Task: estimate the rev-vdW-DF2 result for the band of the O-H stretch of weakly hydrogen-bonded OH bonded to Si (the lower in wavenumber of 2 such; one mode per cell) at the reacting site before the step O-HfI3* + NH3 → O-HfI2(NH2)* + HI (earlier: HfI4 binds at O-H and loses I as HI) on OH-terminated α-cristobalite SiO2(101) with 4.9 single Si-OH groups per nm² (lateral cell size 1.6 nm²) (remark: such values missed their lab check in r2SCAN+rVV10).
Answer: harmonic wavenumber 3459 cm-1